Crystal; Space group; Method; Result
ZrCoGa2; I4mm; DFT (r2SCAN); "NN Co–Ga separation 2.42 Å; NN Zr–Co separation 2.66 Å; NN Zr–Ga separation 2.79 Å"
Tl2BaP4O12; I-4; r²SCAN shifted to the HSE06 gap with spin–orbit coupling; "refractive index in the long-wavelength limit 1.70; high-frequency dielectric constant ε∞ 2.90; refractive index at 589 nm 1.73; Δn (long-wavelength limit) 0.031; Δn at 589 nm 0.036; Abbe number Vd 40"